{"compound": "orthorhombic magnesium aluminum boride MgAlB₄", "space_group": "Immm", "system": "Cd(Al), on 1 of 4 sublattice sites", "method": "DFT-LDA", "density of states within about 0.4 eV of the Fermi energy [states/eV per atom]": 0.169}
{"compound": "monoclinic rhenium molybdenum telluride Re₃MoTe₈", "space_group": "Pm", "method": "DFT (PBEsol)", "density of states within about 0.4 eV of the Fermi energy [states/eV per atom]": 0.461}
{"compound": "PtCu3Al6", "space_group": "P3m1", "system": "neutral Cu vacancy (site 2 of 3), 30-atom cell", "method": "DFT (r2SCAN)", "density of states within about 0.4 eV of the Fermi energy [states/eV per atom]": 0.233}
{"compound": "Ti3PdSi4", "space_group": "Pm", "system": "Bi substituting for Si (site 4 of 4), 25% Bi", "method": "DFT-LDA", "density of states within about 0.4 eV of the Fermi energy [states/eV per atom]": 0.544}
{"compound": "Ta2TeSe2S", "space_group": "P3m1", "method": "rev-vdW-DF2", "density of states within about 0.4 eV of the Fermi energy [states/eV per atom]": 0.551, "energy of mixing ΔE_mix (reference states: Ta₂Se₃S and Ta₂Te₃S, both in space group P3m1) [meV/atom]": 12.75}
{"compound": "orthorhombic BiGaSrBa₅O₂", "space_group": "Pmm2", "method": "DFT (r2SCAN)", "density of states within about 0.4 eV of the Fermi energy [states/eV per atom]": 0.317}
{"compound": "hcp Mg", "space_group": "P63/mmc", "method": "DFT (PBEsol)", "density of states within about 0.4 eV of the Fermi energy [states/eV per atom]": 0.395}
{"compound": "cubic Ta-Cr compound TaCr₂", "space_group": "Fd-3m", "system": "Ti(Ta), dopant: Ti, 12.5%", "method": "DFT (PBEsol)", "density of states within about 0.4 eV of the Fermi energy [states/eV per atom]": 0.883}
{"compound": "Mo3ReS5Se3", "space_group": "Pm", "system": "As substituting for Se (site 2 of 3), 1 in 6", "method": "PBE+D3(BJ)", "remark": "doubtful", "density of states within about 0.4 eV of the Fermi energy [states/eV per atom]": 0.188}
{"compound": "orthorhombic titanium tantalum silicide TiTaSi₂", "space_group": "Immm", "system": "ε_biaxial = +1%, strain plane (010) in the ordered-cell basis", "method": "DFT (PBE)", "density of states within about 0.4 eV of the Fermi energy [states/eV per atom]": 0.518}
{"compound": "tetragonal platinum zinc phosphide Pt₅ZnP", "space_group": "P4/mmm", "system": "S(P), on 1 of 4 sublattice sites", "method": "DFT (PBE)", "density of states within about 0.4 eV of the Fermi energy [states/eV per atom]": 0.383}
{"compound": "hcp gold", "method": "PBE+D3(BJ)", "remark": "doubtful", "density of states within about 0.4 eV of the Fermi energy [states/eV per atom]": 0.300}
{"compound": "CaZrCo4Si4", "space_group": "C2/m", "system": "neutral Si-on-Co antisite (site 1 of 2), 30-atom cell", "method": "DFT (PBEsol)", "density of states within about 0.4 eV of the Fermi energy [states/eV per atom]": 0.579}
{"compound": "RuCoNi", "space_group": "P3m1", "method": "DFT (PBE)", "density of states within about 0.4 eV of the Fermi energy [states/eV per atom]": 1.504, "spin polarisation near the Fermi level [%]": -19.19, "maximum site-projected spin moment [μB]": 1.510}
{"compound": "triclinic zirconium tungsten molybdenum nitride Zr₃WMo₂N₆", "space_group": "P1", "method": "DFT (r2SCAN)", "density of states within about 0.4 eV of the Fermi energy [states/eV per atom]": 0.250}
{"compound": "AlZr₂C MAX phase", "space_group": "P6₃/mmc", "system": "N(C), on 1 of 8 sublattice sites", "method": "TPSS", "density of states within about 0.4 eV of the Fermi energy [states/eV per atom]": 0.368}